Computed values

Compound & Space group & Case & Theory & Mean atomic volume [Å3/atom] \\
\hline
beta-LiAl & Fd-3m & +1% uniaxial strain along [110] & r2SCAN & 16.1 \\